## bare tungsten(110), SiH2I2 adsorbed on a full inhibitor layer of butanethiol (bound by BuSH → C4H9* + S* + ½ H2; 2.7 per nm²), less one molecule per cell,, 1.48 nm² supercell
transition-state theory on r²SCAN+rVV10 results
remark: not checked against measurements; with estimated vibrations
Arrhenius E_a for molecular desorption at 400 °C: 3.08 eV
log10 of the prefactor of molecular desorption in s⁻¹ at 400 °C: 17.3
log10(k_des/s⁻¹) for molecular desorption at 250 °C: -12.4
log10(k_des/s⁻¹) for molecular desorption at 400 °C: -5.8
log10(k_des/s⁻¹) for molecular desorption at 550 °C: -1.6

## bare C54-TiSi2(001), MoO2Cl2 adsorbed on a full inhibitor layer of ethanol (bound by EtOH → C2H5O* + H*; 5.1 per nm²), less one molecule per cell,, 1.57 nm² cell
transition-state theory on optB88-vdW//r²SCAN+rVV10 results
remark: not checked against measurements; the slab has a lower form; with estimated vibrations
Arrhenius E_a for molecular desorption at 400 °C: 1.66 eV
log10(k_des/s⁻¹) for molecular desorption at 250 °C: 1.9
log10(k_des/s⁻¹) for molecular desorption at 400 °C: 5.5
log10(k_des/s⁻¹) for molecular desorption at 550 °C: 7.7

## amorphous SiO₂ with 4.1 OH/nm², bis(ethylcyclopentadienyl)ruthenium adsorbed on a full inhibitor layer of bis(dimethylamino)dimethylsilane (bound by SiMe2(NMe2)2 + H* → SiC4H12N* + C2H7N; 2.1 per nm²), 1.45 nm² supercell
transition-state theory on ωB97M-V//r²SCAN+rVV10 results
remark: not checked against measurements; one patch of a glass that a learned potential made; the slab has a lower form; with estimated vibrations
Arrhenius E_a for molecular desorption at 250 °C: 0.80 eV
log10(k_des/s⁻¹) for molecular desorption at 150 °C: 8.7
log10(k_des/s⁻¹) for molecular desorption at 250 °C: 10.6
log10(k_des/s⁻¹) for molecular desorption at 350 °C: 11.8

## bare molybdenum(110), tetrakis(dimethylamido)hafnium adsorbed on a full inhibitor layer of acetic acid (bound by AcOH → C2H3O* + O* + ½ H2; 3.9 per nm²), 1.54 nm² supercell
transition-state theory on r²SCAN+rVV10 results
remark: not checked against measurements; with estimated vibrations
Arrhenius E_a for molecular desorption at 250 °C: 0.83 eV
log10 of the prefactor of molecular desorption in s⁻¹ at 250 °C: 19.1
log10(k_des/s⁻¹) for molecular desorption at 150 °C: 9.2
log10(k_des/s⁻¹) for molecular desorption at 250 °C: 11.1
log10(k_des/s⁻¹) for molecular desorption at 350 °C: 12.4

## hydroxylated monoclinic ZrO2(-111), with 4.5 bridging OH per nm², tricarbonyl(trimethylenemethane)ruthenium adsorbed on a full inhibitor layer of acetic acid (bound by AcOH + OH* → C2H3O2* + H2O; 4.5 per nm²), 1.33 nm² cell
transition-state theory on rev-vdW-DF2//r²SCAN+rVV10 results
remark: not checked against measurements; with estimated vibrations
Arrhenius E_a for molecular desorption at 250 °C: 0.54 eV
log10(k_des/s⁻¹) for molecular desorption at 150 °C: 11.3
log10(k_des/s⁻¹) for molecular desorption at 250 °C: 12.6

## amorphous Al₂O₃ with 7.2 OH/nm², isopropoxodimethylaluminium adsorbed on a full inhibitor layer of bis(dimethylamino)dimethylsilane (bound by SiMe2(NMe2)2 + H* → SiC4H12N* + C2H7N; 1.8 per nm²), less one molecule per cell,, 1.11 nm² supercell
transition-state theory on ωB97M-V//r²SCAN+rVV10 results
remark: not checked against measurements; one patch of a glass that a learned potential made; the slab has a lower form; with estimated vibrations
Arrhenius E_a for molecular desorption at 250 °C: 2.41 eV
log10(k_des/s⁻¹) for molecular desorption at 150 °C: -8.1
log10(k_des/s⁻¹) for molecular desorption at 250 °C: -2.6
log10(k_des/s⁻¹) for molecular desorption at 350 °C: 1.1

## bare ruthenium(0001), bis(diethylamino)silane adsorbed on a full inhibitor layer of (dimethylamino)trimethylsilane (bound by SiMe3(NMe2) → SiC5H14N* + ½ H2; 1.9 per nm²), less one molecule per cell,, 1.57 nm² supercell
transition-state theory on optB88-vdW//r²SCAN+rVV10 results
remark: not checked against measurements; the inhibitors move aside, over an unknown barrier; with estimated vibrations
Arrhenius E_a for molecular desorption at 250 °C: 3.43 eV
log10(k_des/s⁻¹) for molecular desorption at 150 °C: -20.3
log10(k_des/s⁻¹) for molecular desorption at 250 °C: -12.5
log10(k_des/s⁻¹) for molecular desorption at 350 °C: -7.2

## a-Si₃N₄ with 4.3 NH₂/nm² and 4.3 NH/nm², HfI4 adsorbed on a full inhibitor layer of acetylacetone (enol) (bound by Hacac + NH2* → C5H7O2* + NH3; 3.4 per nm²), 1.16 nm² supercell
transition-state theory on optB88-vdW//r²SCAN+rVV10 results
remark: not checked against measurements; one patch of a glass that a learned potential made; the slab has a lower form; with estimated vibrations
Arrhenius E_a for molecular desorption at 250 °C: 1.50 eV
log10(k_des/s⁻¹) for molecular desorption at 150 °C: 1.9
log10(k_des/s⁻¹) for molecular desorption at 250 °C: 5.4
log10(k_des/s⁻¹) for molecular desorption at 350 °C: 7.7

## TiN(100) (clean surface), MoO2Cl2 adsorbed on a full inhibitor layer of butylamine (bound by BuNH2 → C4H10N* + ½ H2; 5.6 per nm²), 1.78 nm² supercell
transition-state theory on r²SCAN+rVV10 results
remark: not checked against measurements; it binds more strongly between the inhibitors; with estimated vibrations
Arrhenius E_a for molecular desorption at 400 °C: 0.51 eV
log10 of the prefactor of molecular desorption in s⁻¹ at 400 °C: 16.4
log10(k_des/s⁻¹) for molecular desorption at 250 °C: 11.5
log10(k_des/s⁻¹) for molecular desorption at 400 °C: 12.6

## RuO₂(110) (clean surface), H2 adsorbed, 1.18 nm² supercell
transition-state theory on optB88-vdW//r²SCAN+rVV10 results
remark: not checked against measurements; its electronic state is in doubt; r2SCAN+rVV10's magnetism here may be an artefact
Arrhenius E_a for molecular desorption at 250 °C: 0.37 eV
log10(k_des/s⁻¹) for molecular desorption at 150 °C: 10.6
log10(k_des/s⁻¹) for molecular desorption at 250 °C: 11.5
log10(k_des/s⁻¹) for molecular desorption at 350 °C: 12.0
log10(k_des/s⁻¹) for molecular desorption at 450 °C: 12.4

## amorphous HfO₂ with 6.7 OH/nm², tetrakis(ethylmethylamido)hafnium adsorbed on a full inhibitor layer of aniline (bound by aniline + OH* → C6H6N* + H2O; 4.2 per nm²), less one molecule per cell,, 1.19 nm² supercell
transition-state theory on ωB97M-V//r²SCAN+rVV10 results
remark: not checked against measurements; crowded by its periodic images; one patch of a glass that a learned potential made; with estimated vibrations
Arrhenius E_a for molecular desorption at 250 °C: 1.05 eV
log10(k_des/s⁻¹) for molecular desorption at 150 °C: 7.9
log10(k_des/s⁻¹) for molecular desorption at 250 °C: 10.3
log10(k_des/s⁻¹) for molecular desorption at 350 °C: 11.9

## Cu2O(100) with 5.6 bridging OH per nm² (a model of copper's native oxide), isopropoxodimethylaluminium adsorbed, 1.43 nm² cell
transition-state theory on optB88-vdW//r²SCAN+rVV10 results
remark: not checked against measurements; includes a rearrangement of the surface
Arrhenius E_a for molecular desorption at 250 °C: 1.64 eV
log10(k_des/s⁻¹) for molecular desorption at 150 °C: 0.5
log10(k_des/s⁻¹) for molecular desorption at 250 °C: 4.2
log10(k_des/s⁻¹) for molecular desorption at 350 °C: 6.8
log10(k_des/s⁻¹) for molecular desorption at 450 °C: 8.6

## bare platinum(111), MoO2Cl2 adsorbed on a full inhibitor layer of bis(dimethylamino)dimethylsilane (bound by SiMe2(NMe2)2 → SiC6H17N2* + ½ H2; 1.2 per nm²), less one molecule per cell,, 1.67 nm² supercell
transition-state theory on r²SCAN+rVV10 results
remark: not checked against measurements; with estimated vibrations
Arrhenius E_a for molecular desorption at 400 °C: 1.54 eV
log10 of the prefactor of molecular desorption in s⁻¹ at 400 °C: 17.4
log10(k_des/s⁻¹) for molecular desorption at 250 °C: 2.6
log10(k_des/s⁻¹) for molecular desorption at 400 °C: 5.9
log10(k_des/s⁻¹) for molecular desorption at 550 °C: 8.0

## bare copper(111), bis(ethylcyclopentadienyl)ruthenium adsorbed on a full inhibitor layer of ethanol (bound by EtOH → C2H5O* + ½ H2; 4.7 per nm²), less one molecule per cell,, 1.48 nm² supercell
transition-state theory on optB88-vdW//r²SCAN+rVV10 results
remark: not checked against measurements; with estimated vibrations
Arrhenius E_a for molecular desorption at 250 °C: 0.82 eV
log10(k_des/s⁻¹) for molecular desorption at 150 °C: 8.5
log10(k_des/s⁻¹) for molecular desorption at 250 °C: 10.4
log10(k_des/s⁻¹) for molecular desorption at 350 °C: 11.6

## amorphous TiO₂ with 4.1 OH/nm², tricarbonyl(trimethylenemethane)ruthenium adsorbed on a full inhibitor layer of bis(dimethylamino)dimethylsilane (bound by SiMe2(NMe2)2 + H* → SiC4H12N* + C2H7N; 2.0 per nm²), less one molecule per cell,, 1.46 nm² supercell
transition-state theory on HSE06-D3(BJ)//r²SCAN+rVV10 results
remark: not checked against measurements; one patch of a glass that a learned potential made; with estimated vibrations
Arrhenius E_a for molecular desorption at 250 °C: 0.77 eV
log10(k_des/s⁻¹) for molecular desorption at 150 °C: 8.3
log10(k_des/s⁻¹) for molecular desorption at 250 °C: 10.1
log10(k_des/s⁻¹) for molecular desorption at 350 °C: 11.3

## TiC(100) (clean surface), MoCl5 adsorbed, 1.21 nm² supercell
transition-state theory on rev-vdW-DF2//r²SCAN+rVV10 results
remark: not checked against measurements
Arrhenius E_a for molecular desorption at 250 °C: 3.90 eV
log10(k_des/s⁻¹) for molecular desorption at 150 °C: -27.1
log10(k_des/s⁻¹) for molecular desorption at 250 °C: -18.2
log10(k_des/s⁻¹) for molecular desorption at 350 °C: -12.2
log10(k_des/s⁻¹) for molecular desorption at 450 °C: -7.8